Simulation summary

HSE06 run on SrFeOSe (P63mc) finished: calculated least direct gap = 2.76 eV
HSE06+D3 run on FeMn2Cl6 (Pnnm) finished: calculated least direct gap = 3.83 eV, density = 3.32 g/cm³